crystal	symmetry	theory	surface formation energy [J/m²]
Pt7Al(211) slab	Fm-3m	r²SCAN	1.9